Simulation summary

| Crystal | Case | Method | Remark | Shortest bond from adsorbate Mo to surface Al [Å] | Shortest bond from adsorbate Br to surface Al [Å] | Longest Mo-Br bond length within the adsorbate [Å] |
|---|---|---|---|---|---|---|
| MoBr4 adsorbed on Mo(110) with an Al precoverage of 14.3 nm⁻² | 1.12 nm² cell | rev-vdW-DF2 | it may split as it lands | 2.60 | 2.54 | 2.65 |